First-principles data

With LAK on r²SCAN geometries, we obtain for an O atom (bonded to 2 In, 1 Ga and 1 Zn; to 2 In and 2 Zn without the defect; 3.55 Å from the defect) at interstitial H (charge -1; as a hydroxyl; nearest metals Zn at 2.4 Å, Zn at 2.5 Å, In at 2.7 Å, Zn at 2.8 Å and Zn at 3.3 Å) in non-crystalline In–Ga–Zn oxide with [In]:[Ga]:[Zn] = 1:1:2 (remark: such values missed their lab check; a learned potential made the glass; metals trap two of the electrons, and in HSE06 such forms are almost never as stable as charge +1; includes a lasting rearrangement of the glass) a quadrupole coupling C_Q of ¹⁷O of -0.90 MHz.

Calculations on an O atom (bonded to 3 In at 2.06 to 2.23 Å) in InGaZnO4 in a low-density amorphous state at 5.53 g/cm³ (undefected host, quenched structure no. 7) with r²SCAN with semicore states (remark: such values missed their lab check; a learned potential made the glass) yield a quadrupole coupling C_Q of ¹⁷O of 4.46 MHz.

With r²SCAN with semicore states, we obtain for an O atom (bonded to 2 Ga and 1 Zn at 1.82 to 1.98 Å) (the lower in coupling of 2 such) in amorphous Ga-Zn-O with Ga:Zn = 1:2 (undefected host, quenched structure no. 1) (remark: such values missed their lab check; a learned potential made the glass) a quadrupole coupling C_Q of ¹⁷O of 4.61 MHz.

With LAK on r²SCAN geometries, we obtain for an O atom (bonded to 1 In and 3 Zn; 3.55 Å from the defect) at interstitial H (charge +1; as a hydroxyl; nearest metals Zn at 2.4 Å, Zn at 2.4 Å, Zn at 2.5 Å, Zn at 2.7 Å and Zn at 2.8 Å) in amorphous In-Ga-Zn oxide (In:Ga:Zn = 1:1:4) (remark: such values missed their lab check; a learned potential made the glass) a quadrupole coupling C_Q of ¹⁷O of -1.96 MHz.

Calculations on an O atom (bonded to 3 In; 3.30 Å from the defect) at an O vacancy holding one H (charge +1; as H on metal; the missing O was bonded to 2 In and 1 Ga; nearest metals In at 2.0 Å, In at 2.1 Å, Ga at 2.8 Å, In at 3.1 Å and Ga at 3.2 Å) in amorphous In-Ga-O with In:Ga = 2:1 with LAK on r²SCAN geometries (remark: such values missed their lab check; a learned potential made the glass; includes a lasting rearrangement of the glass) yield a quadrupole coupling C_Q of ¹⁷O of 5.96 MHz.

With LAK on r²SCAN geometries, we obtain for an O atom (bonded to 3 In; 2.56 Å from the defect) at interstitial H (charge -1; as a hydroxyl; nearest metals In at 2.4 Å, In at 2.5 Å, In at 2.8 Å, In at 2.9 Å and In at 2.9 Å) in amorphous In-Ga-Zn oxide (In:Ga:Zn = 4:1:1) (remark: such values missed their lab check; a learned potential made the glass; it may ionize in a larger cell; metals trap two of the electrons, and in HSE06 such forms are almost never as stable as charge +1; includes a lasting rearrangement of the glass) a quadrupole coupling C_Q of ¹⁷O of 4.23 MHz.

With HSE06 on r²SCAN geometries, we obtain for an O atom (neighbours In at 2.07 Å (which has 5 O), In at 2.19 Å (5 O), In at 2.29 Å (5 O), In at 2.43 Å (6 O); 3.05 Å from the defect) at an O vacancy holding one H (charge -1; as H on metal; the missing O was bonded to 4 In; nearest metals In at 1.7 Å, In at 1.9 Å, In at 2.2 Å, In at 3.1 Å and In at 3.7 Å) in non-crystalline In–Ga–Zn oxide with [In]:[Ga]:[Zn] = 10:1:1 (remark: such values missed their lab check; a learned potential made the glass; it may ionize in a larger cell; metals trap two of the electrons, and in HSE06 such forms are almost never as stable as charge +1) a quadrupole coupling C_Q of ¹⁷O of 2.92 MHz and a field-gradient asymmetry η of 0.66.

Calculations on an O atom (bonded to 3 In; 3.47 Å from the defect) at an O vacancy (charge 0; the missing O was bonded to 3 In; nearest metals In at 2.0 Å, Zn at 2.2 Å, In at 2.4 Å, In at 2.5 Å and In at 2.9 Å) in amorphous In-Ga-Zn oxide (In:Ga:Zn = 5:1:3) with HSE06 on r²SCAN geometries (remark: such values missed their lab check; a learned potential made the glass; the structure isn't a minimum in HSE06; it may ionize in a larger cell) yield a quadrupole coupling C_Q of ¹⁷O of 4.94 MHz.

Calculations on an O atom (bonded to 3 Ga at 1.82 to 1.98 Å) in amorphous Ga2O3 (defect-free, quenched sample 3) with LAK on r²SCAN geometries (remark: such values missed their lab check; a learned potential made the glass) yield a quadrupole coupling C_Q of ¹⁷O of 4.81 MHz.

Calculations on an O atom (bonded to 2 Ga and 1 Zn; 2.61 Å from the defect) at interstitial H (charge -1; as H on metal; nearest metals Zn at 1.6 Å, Ga at 2.6 Å, Zn at 2.6 Å, Zn at 3.0 Å and Ga at 3.1 Å) in amorphous Ga-Zn-O with Ga:Zn = 1:1 with LAK on r²SCAN geometries (remark: such values missed their lab check; a learned potential made the glass; usually not the lowest form at this charge) yield a quadrupole coupling C_Q of ¹⁷O of -4.91 MHz.

Calculations on an O atom (bonded to 2 In and 2 Zn; 3.15 Å from the defect) at interstitial H (charge +1; as a hydroxyl; nearest metals Zn at 2.3 Å, In at 2.7 Å, Zn at 2.7 Å, Zn at 2.8 Å and In at 2.8 Å) in amorphous In-Zn-O with In:Zn = 1:3 with HSE06 on r²SCAN geometries (remark: such values missed their lab check; a learned potential made the glass) yield a quadrupole coupling C_Q of ¹⁷O of 3.84 MHz.

Calculations on an O atom (bonded to 2 In and 2 Ga; 3.61 Å from the defect) at interstitial H (charge +1; as a hydroxyl; nearest metals Zn at 2.4 Å, Ga at 2.5 Å, In at 2.6 Å, In at 2.9 Å and Ga at 3.0 Å) in non-crystalline In–Ga–Zn oxide with [In]:[Ga]:[Zn] = 3:2:1 with HSE06 on r²SCAN geometries (remark: such values missed their lab check; a learned potential made the glass) yield a quadrupole coupling C_Q of ¹⁷O of -2.80 MHz.

With DFT (r2SCAN), we obtain for an O atom (bonded to 4 In; 2.92 Å from the defect) at interstitial H (charge -1; as a hydroxyl; nearest metals Zn at 2.5 Å, Ga at 2.5 Å, Zn at 2.5 Å, In at 2.6 Å and In at 2.8 Å) in non-crystalline In–Ga–Zn oxide with [In]:[Ga]:[Zn] = 3:1:1 (remark: such values missed their lab check; a learned potential made the glass; it may ionize in a larger cell; metals trap two of the electrons, and in HSE06 such forms are almost never as stable as charge +1; includes a lasting rearrangement of the glass) a quadrupole coupling C_Q of ¹⁷O of 3.96 MHz and a field-gradient asymmetry η of 0.45.

Calculations on an O atom (bonded to 2 Ga and 2 Zn at 1.88 to 2.19 Å) in amorphous In-Ga-Zn oxide (In:Ga:Zn = 1:3:6) (defect-free, quenched sample 3) with r²SCAN with semicore states (remark: such values missed their lab check; a learned potential made the glass) yield a quadrupole coupling C_Q of ¹⁷O of 1.89 MHz.

Calculations on an O atom (bonded to 3 In; 3.94 Å from the defect) at an O vacancy (charge 0; the missing O was bonded to 4 In; nearest metals In at 1.7 Å, In at 1.9 Å, In at 2.4 Å, In at 2.7 Å and In at 3.6 Å) in non-crystalline In–Ga–Zn oxide with [In]:[Ga]:[Zn] = 2:1:1 with DFT (r2SCAN) (remark: such values missed their lab check; a learned potential made the glass) yield a quadrupole coupling C_Q of ¹⁷O of -5.21 MHz and a field-gradient asymmetry η of 0.75.

With DFT (r2SCAN), we obtain for an O atom (bonded to 2 In, 1 Ga and 1 Zn; 3.53 Å from the defect) at an O vacancy holding two H (charge +2; as one H on metal and a hydroxyl; the missing O was bonded to 2 In and 2 Zn; nearest metals In at 2.2 Å, In at 2.6 Å, Zn at 2.7 Å, Zn at 3.0 Å and In at 3.8 Å) in non-crystalline In–Ga–Zn oxide with [In]:[Ga]:[Zn] = 2:1:2 (remark: such values missed their lab check; a learned potential made the glass; the structure isn't a minimum in HSE06; the sign means little, as η is near 1) a quadrupole coupling C_Q of ¹⁷O of -0.73 MHz and a field-gradient asymmetry η of 0.99.

With LAK on r²SCAN geometries, we obtain for an O atom (bonded to 3 In and 1 Ga; 3.77 Å from the defect) at interstitial H (charge +1; as a hydroxyl; nearest metals Zn at 2.5 Å, Zn at 2.6 Å, Ga at 2.7 Å, In at 2.7 Å and In at 2.9 Å) in non-crystalline In–Ga–Zn oxide with [In]:[Ga]:[Zn] = 2:2:1 (remark: such values missed their lab check; a learned potential made the glass) a quadrupole coupling C_Q of ¹⁷O of -1.56 MHz.

With LAK on r²SCAN geometries, we obtain for an O atom (bonded to 2 In and 2 Zn at 1.92 to 2.33 Å) in non-crystalline In–Ga–Zn oxide with [In]:[Ga]:[Zn] = 5:1:6 (undefected host, quenched structure no. 2) (remark: such values missed their lab check; a learned potential made the glass) a quadrupole coupling C_Q of ¹⁷O of 0.41 MHz.

With LAK on r²SCAN geometries, we obtain for an O atom (bonded to 1 Ga and 3 Zn at 1.84 to 2.10 Å) in non-crystalline In–Ga–Zn oxide with [In]:[Ga]:[Zn] = 1:3:2 (undefected host, quenched structure no. 4) (remark: such values missed their lab check; a learned potential made the glass) a quadrupole coupling C_Q of ¹⁷O of -1.61 MHz.

Calculations on an O atom (neighbours In at 2.13 Å (which has 5 O), In at 2.24 Å (5 O), In at 2.29 Å (5 O), In at 2.52 Å (6 O); 2.71 Å from the defect) at an O vacancy (charge +2; the missing O was bonded to 3 In; nearest metals In at 2.2 Å, In at 2.4 Å, In at 2.6 Å, In at 3.2 Å and In at 3.6 Å) in non-crystalline In2O3 with HSE06 on r²SCAN geometries (remark: such values missed their lab check; a learned potential made the glass) yield a quadrupole coupling C_Q of ¹⁷O of -3.60 MHz and a field-gradient asymmetry η of 0.82.

Calculations on an O atom (bonded to 1 In and 2 Ga; 2.89 Å from the defect) at an O vacancy holding one H (charge -1; as H on metal; the missing O was bonded to 3 Ga; nearest metals Ga at 1.8 Å, Ga at 1.9 Å, Ga at 2.2 Å, Ga at 3.3 Å and Ga at 3.9 Å) in amorphous In-Ga-O with In:Ga = 1:5 with DFT (r2SCAN) (remark: such values missed their lab check; a learned potential made the glass; metals trap two of the electrons, and in HSE06 such forms are almost never as stable as charge +1) yield a quadrupole coupling C_Q of ¹⁷O of 5.01 MHz and a field-gradient asymmetry η of 0.38.

Calculations on an O atom (bonded to 3 In and 1 Ga; 3.01 Å from the defect) at an O vacancy holding two H (charge +2; as one H on metal and a hydroxyl; the missing O was bonded to 1 In and 2 Ga; nearest metals Ga at 2.0 Å, In at 2.0 Å, Ga at 2.5 Å, Zn at 3.5 Å and Ga at 3.5 Å) in non-crystalline In–Ga–Zn oxide with [In]:[Ga]:[Zn] = 2:3:1 with DFT (r2SCAN) (remark: such values missed their lab check; a learned potential made the glass) yield a quadrupole coupling C_Q of ¹⁷O of 2.11 MHz and a field-gradient asymmetry η of 0.75.

With DFT (r2SCAN), we obtain for an O atom (bonded to 2 In and 1 Ga; 3.37 Å from the defect) at an O vacancy holding one H (charge -1; as H on metal; the missing O was bonded to 1 In and 2 Ga; nearest metals Ga at 1.7 Å, Ga at 1.9 Å, In at 2.0 Å, In at 3.2 Å and Ga at 3.2 Å) in amorphous In-Ga-O with In:Ga = 3:1 (remark: such values missed their lab check; a learned potential made the glass; it may ionize in a larger cell; metals trap two of the electrons, and in HSE06 such forms are almost never as stable as charge +1) a quadrupole coupling C_Q of ¹⁷O of 3.75 MHz and a field-gradient asymmetry η of 0.43.

With LAK on r²SCAN geometries, we obtain for an O atom (bonded to 4 In; 3.12 Å from the defect) at an O vacancy (charge 0; the missing O was bonded to 4 In; nearest metals In at 2.0 Å, In at 2.1 Å, In at 2.3 Å, In at 2.4 Å and In at 3.5 Å) in amorphous In-Zn oxide (In:Zn = 5:1) (remark: such values missed their lab check; a learned potential made the glass; it may ionize in a larger cell; the sign means little, as η is near 1) a quadrupole coupling C_Q of ¹⁷O of 0.95 MHz.